First-principles data

[r2SCAN] NbWCoAl6 in P2: formation energy = -0.15 eV atom⁻¹
[PET-MAD-S 1.6 (machine-learned potential)] Sr3Ag2Zn2As4 in P-3m1: formation energy = -0.85 eV atom⁻¹
[HSE06] Ti3S4Te2 in P-3m1 (remark: doubtful: it includes the strain energy of another functional's geometry): formation energy = -1.23 eV atom⁻¹
[PBEsol] KHg2F5 in Immm: formation energy = -1.74 eV atom⁻¹
[TM] InAu2Sb in P-1 (remark: doubtful: it includes the strain energy of another functional's geometry): formation energy = -0.07 eV atom⁻¹
[HSE06] ScRhSi in Pnma: formation energy = -1.31 eV atom⁻¹
[MACE-MPA-0 (machine-learned potential)] Zr2WSi2 in P4/mbm: formation energy = -0.73 eV atom⁻¹
[PET-OMat-S (machine-learned potential)] CoNi5Cu4 in P4/mmm: formation energy = 0.03 eV atom⁻¹
[PBEsol] NiAgCo3 in Cm: formation energy = 0.22 eV atom⁻¹
[SevenNet-l3i5 (machine-learned potential)] Fe4CoPd2Ni in I4/mmm: formation energy = -0.04 eV atom⁻¹
[rVV10] CCl2Se4 in Pna21: formation energy = 0.01 eV atom⁻¹
[MACE-MPA-0 (machine-learned potential)] IrPdSi2 in Pmc21: formation energy = -0.62 eV atom⁻¹
[RPA@r²SCAN] NiAs-type MgS in P63/mmc: formation energy = -1.80 eV atom⁻¹ [lab value: MgS (Fm-3m): formation enthalpy -346 kJ/mol (298.15 K)]
[HSE06+D3(BJ)] Cu2HfTe3 in P21/m: formation energy = -0.54 eV atom⁻¹
[LDA] Sc2Ni6B in Fm-3m (remark: doubtful: it includes the strain energy of another functional's geometry): formation energy = -0.55 eV atom⁻¹
[PBEsol] Ba2SnO2Te2 in P21/m: formation energy = -1.73 eV atom⁻¹
[SevenNet-l3i5 (machine-learned potential)] TmCuGe in P63mc: formation energy = -0.69 eV atom⁻¹
[PBEsol] Li8SnPbO8 in Amm2: formation energy = -1.80 eV atom⁻¹
[r²SCAN+D3(BJ)] C2H14F4O5SZr in P-1 (remark: doubtful: it includes the strain energy of another functional's geometry): formation energy = -1.37 eV atom⁻¹
[PBEsol] Co2PtNi2Al3 in Pmm2: formation energy = -0.51 eV atom⁻¹
[r2SCAN] ZrRhGa in Pnma: formation energy = -0.88 eV atom⁻¹
[PET-OMat-S (machine-learned potential)] CdLi2SiTe4 in I-42m: formation energy = -0.54 eV atom⁻¹
[RPA@PBEsol] FeCo2Zn in Fm-3m (remark: doubtful: it includes the strain energy of another functional's geometry): formation energy = -0.07 eV atom⁻¹
[r²SCAN+SOC] Zr5Zn4Al in P4/mmm: formation energy = -0.34 eV atom⁻¹